Formula  Symmetry  Case  Theory  Result  measured
Li2PbO2  #31  -  r²SCAN  ρ 5.99 g/cm3  -
NaPdPt  Imma  -  r²SCAN  E_f -0.3 eV per atom  -
Ba2ThZrO6  C2/m  -  r²SCAN  cell volume per atom 17 Å^3/atom  -
Na2MgZnP2  #115  -  HSEsol  calculated E_gap 1.9 eV  -
Ru2Os3IrZn2  #187  spin-paired calculation  PBE  E_f 0.0 eV per atom  -
Cu3FeSnS5  Cm  -  HSE06  calculated minimum direct band gap 0.71 eV  -
MnPdAs  #189  -  r²SCAN+rVV10  E_f -0.4 eV per atom  -
tetragonal spinel MgTi2O4  -  -  r²SCAN  ρ 4.01 g/cm3; E_compound − E_competing phases 18 meV per atom; cohesive energy E_c 6.30 eV per atom  MgTi2O4 (spinel, Fd-3m): density 4.05 g/cm³ (pycnometry)
Li2Co3F12  #1  -  r²SCAN+U  cell volume per atom 10 Å^3/atom  -
Ba2CaHgO4  #123  -  r²SCAN  ρ 5.66 g/cm3; E_compound − E_competing phases 130 meV per atom; cohesive energy E_c 4.50 eV per atom  -
CsRbNb2O6  #12  -  r²SCAN  shear modulus μ 18 GPa; Young's modulus 49 GPa  -
NaF2(BF4)  #2  -  r²SCAN  cell volume per atom 13 Å^3/atom  -
Tl2Pb7S10  #160  -  r²SCAN  E_f -0.5 eV per atom  -
KNi5BeAs2  #123  -  r²SCAN  total magnetic moment per atom 0.0 Bohr magnetons per atom  -
MnRhH2  #123  -  r²SCAN  E_f -0.2 eV per atom  -
CsLa2Br5  I4/mcm  -  r²SCAN+rVV10  ρ 5.11 g/cm3; E_compound − E_competing phases 35 meV per atom; cohesive energy E_c 4.14 eV per atom  -
ZrTaN2  #194  -  PBE  E_f -1.3 eV per atom  -
Rb2TeSe2  #36  -  HSE06  calculated minimum direct band gap 1.53 eV  -
NaMnHO  Cc  -  r²SCAN  ρ 3.29 g/cm3; cohesive energy E_c 3.43 eV per atom  -
double perovskite Ca2CoTeO6  -  -  r²SCAN+U  cell volume per atom 12 Å^3/atom  -
RbBiF6  #225  -  G₀W₀@r²SCAN, before the exciton  calculated G0W0 band gap without excitonic effects 8.54 eV  -
CuFeO2  Pna21  -  r²SCAN  ρ 5.44 g/cm3; cohesive energy E_c 4.71 eV per atom  CuFeO2 (delafossite, R-3m): density 5.41 g/cm³ (natural mineral)
cubic antiperovskite Mg3AsN  -  -  r²SCAN  cell volume per atom 15 Å^3/atom  -
AgHF3  Pnma  bands: r2scan  r²SCAN  frontier d-band width W 1.57 eV; t_max (frontier d bands) 0.190 eV; number of dimensions spanned by the strong hopping paths 2; energy spread of the frontier d-orbital levels 0.00 eV  -